Calculated properties

1. monoclinic ZnGaInO₄ (P2/m, #10), Cr interstitial migration, with its cations ordered, path: the lowest for long-range travel along one line, charge +3: HSE06 hybrid DFT (remark: depends on the cell's size; not checked against measurements) migration barrier 1.39 eV
2. V adatom on Al/V-terminated D022 Al3V(112), ideal cut: RPBE (remark: the same calculation in r2SCAN missed its lab check on pure metals' adatoms; its lowest form is V on Al's site plus Al adatom; uses lower magnetic states in which it wasn't relaxed; this ideal face wouldn't be stable in equilibrium) migration barrier (along [11-1]) 1.30 eV, activation energy of diffusion, formation plus migration (along [11-1], stoichiometric crystal at 300 °C) 2.89 eV, migration barrier counted from the lowest metastable state on its path (along [11-1]) 0.98 eV, saddle-point energy relative to the unreconstructed defect (along [11-1]) 1.01 eV, migration barrier (across [11-1]) 1.97 eV, activation energy of diffusion, formation plus migration (across [11-1], stoichiometric crystal at 300 °C) 3.55 eV